PET-OMat-S (machine-learned potential) predicts that HfTe$_2$ in P6$_3$/mmc, no. 194 (remark: doubtful: it includes the strain energy of another functional's geometry) has an energy of formation of -0.7 eV/atom.
DFT-PBEsol predicts that AuIn$_4$La$_{12}$Pd in P-62m, no. 189 has a volume of 30 Å³/atom.
PET-OMAD-S (machine-learned potential) predicts that AsGeZr$_3$ in Cmcm, no. 63 has a lowest optical phonon at the zone centre (negative if imaginary) of 64.65 cm⁻¹.
MACE-MPA-0 (machine-learned potential) gives VWTi2C4 in R-3m a volume of 10 Å³/atom.